DFT results

When YNi3Al2 (space group No. 191) is calculated with r²SCAN, the wavelength (dip in reflectance) is 510 nm and the reflectance (dip in reflectance) is 38 %.
When Y6Ir5Ag (space group No. 71) is calculated with r²SCAN, the absorption of a small sphere in water (400 to 700 nm) is 24 μm²/μm³ and the absorption of a small sphere in water (700 to 1350 nm) is 5.0 μm²/μm³.